Calculated properties

Calculations on In2Cu3SnSb3 (space group #8) with DFT-r2SCAN yield a length of lattice vector a of 14.97 angstrom, a b of 4.472 angstrom, a c lattice constant of 6.488 angstrom, a crystallographic density Dx of 7.455 g/cm^3, a mean distance to the closest neighbouring atom of 2.761 angstrom and a β angle of the conventional unit cell of 112.0 °.
Calculations on Al4CN2Se (space group I-42m) with DFT (LDA) yield a calculated minimum vertical band gap of 0.470 eV.